The 119Sn Mössbauer spectrum of La3SnAs [Pnma] was studied in r2SCAN+rVV10, where its isomer shift (IS) at the Sn site relative to CaSnO3 or SnO2 equals 1.86 mm/s, its quadrupole splitting (QS) at the Sn site equals 0.42 mm/s, its tin electric field gradient (V_zz) equals 4.38 ×10²¹ V/m² and its EFG asymmetry parameter η at the Sn site equals 0.99.
Within DFT-r2SCAN, the 119Sn Mössbauer parameters of SnGaAg2Sr [I4mm] is found to have an isomer shift (IS) at the Sn site relative to CaSnO3 or SnO2 of 1.95 mm/s, a quadrupole splitting (QS) at the Sn site of -0.66 mm/s, a tin electric field gradient (V_zz) of 7.96 ×10²¹ V/m² and an EFG asymmetry parameter η at the Sn site of 0.00.
Within r2SCAN+rVV10, the 119Sn Mössbauer parameters of Sn2Te2Se [R-3m] is found to have an isomer shift (IS) at the Sn site relative to CaSnO3 or SnO2 of 2.59 mm/s, a quadrupole splitting (QS) at the Sn site of -0.04 mm/s, a tin electric field gradient (V_zz) of 0.50 ×10²¹ V/m² and an EFG asymmetry parameter η at the Sn site of 0.00.
The 119Sn Mössbauer spectrum of SnN2Te2 [C2/m] was studied in r2SCAN+rVV10, where its isomer shift (IS) at the Sn site relative to CaSnO3 or SnO2 equals 1.67 mm/s, its quadrupole splitting (QS) at the Sn site equals 0.03 mm/s, its tin electric field gradient (V_zz) equals -0.33 ×10²¹ V/m² and its EFG asymmetry parameter η at the Sn site equals 0.38.
The 119Sn Mössbauer parameters of SnInCo [Fddd] was studied in DFT-r2SCAN, where its isomer shift (IS) at the Sn site relative to CaSnO3 or SnO2 equals 2.05 mm/s, its quadrupole splitting (QS) at the Sn site equals 1.08 mm/s, its tin electric field gradient (V_zz) equals -13.0 ×10²¹ V/m² and its EFG asymmetry parameter η at the Sn site equals 0.03.
The 119Sn Mössbauer spectrum of Cs2Cd2SnTe4 [C2/m] was studied in r2SCAN+rVV10, where its isomer shift (IS) at the Sn site relative to CaSnO3 or SnO2 equals 3.80 mm/s, its quadrupole splitting (QS) at the Sn site equals -0.87 mm/s, its tin electric field gradient (V_zz) equals 10.5 ×10²¹ V/m² and its EFG asymmetry parameter η at the Sn site equals 0.02.
The 119Sn Mössbauer parameters of Bi3SnPd4Sr2 [P-4m2] was studied in r2SCAN+rVV10, where its isomer shift (IS) at the Sn site relative to CaSnO3 or SnO2 equals 2.05 mm/s, its quadrupole splitting (QS) at the Sn site equals 1.02 mm/s, its tin electric field gradient (V_zz) equals -12.3 ×10²¹ V/m² and its EFG asymmetry parameter η at the Sn site equals 0.00.
The 119Sn Mössbauer parameters of Sn2GaZr6 [P-62m] was studied in DFT-r2SCAN, where its isomer shift (IS) at the Sn site relative to CaSnO3 or SnO2 equals 1.70 mm/s, its quadrupole splitting (QS) at the Sn site equals -0.93 mm/s, its tin electric field gradient (V_zz) equals 11.2 ×10²¹ V/m² and its EFG asymmetry parameter η at the Sn site equals 0.00.
The 119Sn Mössbauer parameters of SnCu2 [P4/nmm] was studied in DFT-r2SCAN, where its isomer shift (IS) at the Sn site relative to CaSnO3 or SnO2 equals 1.99 mm/s, its quadrupole splitting (QS) at the Sn site equals 0.43 mm/s, its tin electric field gradient (V_zz) equals -5.15 ×10²¹ V/m² and its EFG asymmetry parameter η at the Sn site equals 0.00.
Within DFT-r2SCAN, the 119Sn Mössbauer spectrum of Mg2IrSn [P63/mmc] is found to have an isomer shift (IS) at the Sn site relative to CaSnO3 or SnO2 of 1.62 mm/s, a quadrupole splitting (QS) at the Sn site of -2.39 mm/s, a tin electric field gradient (V_zz) of 28.9 ×10²¹ V/m² and an EFG asymmetry parameter η at the Sn site of 0.00.
Within DFT-r2SCAN, the 119Sn Mössbauer parameters of SnAlRu2 [Fm-3m] is found to have an isomer shift (IS) at the Sn site relative to CaSnO3 or SnO2 of 1.07 mm/s and a quadrupole splitting (QS) at the Sn site of 0.00 mm/s.
Within DFT-r2SCAN, the 119Sn Mössbauer parameters of SnPd5Ti6 [Cmmm] is found to have an isomer shift (IS) at the Sn site relative to CaSnO3 or SnO2 of 1.60 mm/s, a quadrupole splitting (QS) at the Sn site of 1.08 mm/s, a tin electric field gradient (V_zz) of -13.0 ×10²¹ V/m² and an EFG asymmetry parameter η at the Sn site of 0.06.
The 119Sn Mössbauer parameters of SnPd15Sc4 [P4/mmm] was studied in DFT-r2SCAN, where its isomer shift (IS) at the Sn site relative to CaSnO3 or SnO2 equals 1.74 mm/s and its quadrupole splitting (QS) at the Sn site equals 0.01 mm/s.
The 119Sn Mössbauer parameters of SnRu6Sc5 [Cmmm] was studied in DFT-r2SCAN, where its isomer shift (IS) at the Sn site relative to CaSnO3 or SnO2 equals 1.29 mm/s, its quadrupole splitting (QS) at the Sn site equals 0.06 mm/s, its tin electric field gradient (V_zz) equals -0.62 ×10²¹ V/m² and its EFG asymmetry parameter η at the Sn site equals 0.70.
Within DFT-r2SCAN, the 119Sn Mössbauer spectrum of AgIn6Sn2 [C2/m] is found to have an isomer shift (IS) at the Sn site relative to CaSnO3 or SnO2 of 2.62 mm/s, a quadrupole splitting (QS) at the Sn site of 0.56 mm/s, a tin electric field gradient (V_zz) of -6.74 ×10²¹ V/m² and an EFG asymmetry parameter η at the Sn site of 0.05.
The 119Sn Mössbauer parameters of SnAu2Sc3 [Cmmm] was studied in DFT-r2SCAN, where its isomer shift (IS) at the Sn site relative to CaSnO3 or SnO2 equals 1.95 mm/s, its quadrupole splitting (QS) at the Sn site equals 0.57 mm/s, its tin electric field gradient (V_zz) equals -6.09 ×10²¹ V/m² and its EFG asymmetry parameter η at the Sn site equals 0.92.
The 119Sn Mössbauer parameters of SnAg4Ca5 [P4/mmm] was studied in DFT-r2SCAN, where its isomer shift (IS) at the Sn site relative to CaSnO3 or SnO2 equals 2.20 mm/s, its quadrupole splitting (QS) at the Sn site equals 1.31 mm/s, its tin electric field gradient (V_zz) equals -15.8 ×10²¹ V/m² and its EFG asymmetry parameter η at the Sn site equals 0.00.
The 119Sn Mössbauer parameters of SnCuNa3Se4 [P21/c] was studied in r2SCAN+rVV10, where its isomer shift (IS) at the Sn site relative to CaSnO3 or SnO2 equals 1.58 mm/s, its quadrupole splitting (QS) at the Sn site equals -0.21 mm/s, its tin electric field gradient (V_zz) equals 2.43 ×10²¹ V/m² and its EFG asymmetry parameter η at the Sn site equals 0.59.
The 119Sn Mössbauer parameters of SnGa2 [Fd-3m] was studied in DFT-r2SCAN, where its isomer shift (IS) at the Sn site relative to CaSnO3 or SnO2 equals 3.07 mm/s and its quadrupole splitting (QS) at the Sn site equals 0.00 mm/s.
The 119Sn Mössbauer spectrum of SrSnAs [P4/nmm] was studied in r2SCAN+rVV10, where its isomer shift (IS) at the Sn site relative to CaSnO3 or SnO2 equals 2.38 mm/s, its quadrupole splitting (QS) at the Sn site equals 1.50 mm/s, its tin electric field gradient (V_zz) equals -18.1 ×10²¹ V/m² and its EFG asymmetry parameter η at the Sn site equals 0.00.
Within r2SCAN+rVV10, the 119Sn Mössbauer parameters of SnFr2As2S6 [P-3m1] is found to have an isomer shift (IS) at the Sn site relative to CaSnO3 or SnO2 of 1.26 mm/s, a quadrupole splitting (QS) at the Sn site of 0.13 mm/s, a tin electric field gradient (V_zz) of -1.52 ×10²¹ V/m² and an EFG asymmetry parameter η at the Sn site of 0.00.
The 119Sn Mössbauer spectrum of Sc2Zn6Sn3 [P-62m] was studied in DFT-r2SCAN, where its isomer shift (IS) at the Sn site relative to CaSnO3 or SnO2 equals 1.81 mm/s, its quadrupole splitting (QS) at the Sn site equals -0.57 mm/s, its tin electric field gradient (V_zz) equals 6.74 ×10²¹ V/m² and its EFG asymmetry parameter η at the Sn site equals 0.35.
The 119Sn Mössbauer parameters of SnCdAg2S4 [I-42m] was studied in r2SCAN+rVV10, where its isomer shift (IS) at the Sn site relative to CaSnO3 or SnO2 equals 1.41 mm/s, its quadrupole splitting (QS) at the Sn site equals -0.03 mm/s, its tin electric field gradient (V_zz) equals 0.40 ×10²¹ V/m² and its EFG asymmetry parameter η at the Sn site equals 0.00.
Within r2SCAN+rVV10, the 119Sn Mössbauer parameters of SnSbTe2 [P4/mmm] is found to have an isomer shift (IS) at the Sn site relative to CaSnO3 or SnO2 of 3.40 mm/s, a quadrupole splitting (QS) at the Sn site of -0.03 mm/s, a tin electric field gradient (V_zz) of 0.41 ×10²¹ V/m² and an EFG asymmetry parameter η at the Sn site of 0.00.